Computed values

With a collision-limit estimate on ωB97M(2)//PBE0-D3(BJ), we obtain for the gas-phase reaction [Pb(NMe2)2]2 → 2 Pb(NMe2)2 (remark: not checked against measurements) a log10 of an upper bound on the high-pressure rate constant in s⁻¹ at 200 °C of 3.8, a log10 of an upper bound on the high-pressure rate constant in s⁻¹ at 300 °C of 6.7 and a log10 of an upper bound on the high-pressure rate constant in s⁻¹ at 400 °C of 8.7.

With DFT (r2SCAN), we obtain for an O atom (bonded to 2 In and 1 Zn; 3.56 Å from the defect) at an O vacancy holding two H (charge 0; as two H on metals; the missing O was bonded to 2 In and 1 Ga; nearest metals In at 1.8 Å, Ga at 1.8 Å, In at 2.3 Å, Ga at 3.1 Å and Ga at 3.2 Å) in amorphous phase of In-Ga-Zn-O with 1:3:2 cation stoichiometry (remark: not checked against measurements; a learned potential made the glass; with the core hole its sign may differ) an initial-state O 1s core-level binding energy shift relative to the O average in the defect-free film of -0.15 eV and an initial-state O 1s core-level binding energy shift relative to the same atom in the defect-free structure of 0.14 eV.